Pd2Al3 in P-3m1 (D513 structure, in tension along [10-10], other stresses relaxed) was studied in DFT-r2SCAN, where its ΔV/V_0 at 15% tensile strain equals 6.2 %, its ΔV/V_0 at 17.5% tensile strain equals 7.0 %, its ΔV/V_0 at 20% tensile strain equals 7.7 %, its ΔV/V_0 at 22.5% tensile strain equals 8.3 % and its ΔV/V_0 at 25% tensile strain equals 9.1 %.

Within DFT-r2SCAN, hexagonal CdSe in #186 (B4 structure, tensile axis ∥ [2-1-10], uniaxial stress state) is found to have a ΔV/V_0 at 15% tensile strain of -0.1 %, a ΔV/V_0 at 17.5% tensile strain of -1.1 %, a ΔV/V_0 at 20% tensile strain of -2.5 %, a ΔV/V_0 at 21.4% tensile strain of -3.5 %, a ΔV/V_0 at 22% tensile strain of -4.0 % and a ΔV/V_0 at 22.5% tensile strain of -4.4 %.

Within DFT-r2SCAN, a periodically ordered alloy containing 1 Ge_In per 8 In lattice sites in InP in #216 (charge-neutral In7GeP8 cell with F-43m symmetry, under [111] uniaxial tensile stress, remaining stresses zero) is found to have a ΔV/V_0 at 15% tensile strain of 8.8 %, a ΔV/V_0 at 17.5% tensile strain of 10.9 % and a ΔV/V_0 at 20% tensile strain of 13.3 %.

cubic LiF in #225 (tensile loading in the [110] direction, uniaxial stress state) was studied in DFT-r2SCAN (remark: past the first instability in r2SCAN), where its ΔV/V_0 at 15% tensile strain equals 10.0 %, its ΔV/V_0 at 17.5% tensile strain equals 12.0 %, its ΔV/V_0 at 20% tensile strain equals 14.1 %, its ΔV/V_0 at 22.5% tensile strain equals 16.1 %, its ΔV/V_0 at 25% tensile strain equals 18.2 % and its ΔV/V_0 at 27.5% tensile strain equals 20.7 %.

hexagonal BeO in #186 (B4 structure, tensile axis ∥ [2-1-10], uniaxial stress state) was studied in DFT-r2SCAN, where its ΔV/V_0 at 15% tensile strain equals 7.9 %, its ΔV/V_0 at 17.5% tensile strain equals 8.9 % and its ΔV/V_0 at 20% tensile strain equals 9.8 %.

TaAl3 in I4/mmm (D022 structure, in biaxial tension in (001), equal strains in the plane, free along its normal) was studied in DFT-r2SCAN, where its volumetric strain under a biaxial strain of 0.8% equals 1.3 %, its volumetric strain under a biaxial strain of 2% equals 3.2 %, its volumetric strain under a biaxial strain of 4% equals 6.4 %, its volumetric strain under a biaxial strain of 6% equals 9.5 %, its volumetric strain under a biaxial strain of 8% equals 12.5 % and its volumetric strain under a biaxial strain of 10% equals 15.4 %.